According to HSE06, AlB2-type hafnium diboride has an incompressibility of 262 GPa. Measurements on it find a bulk modulus of 210 GPa (298 K, derived from measured Young's and shear moduli; common value for TiB2, ZrB2 and HfB2).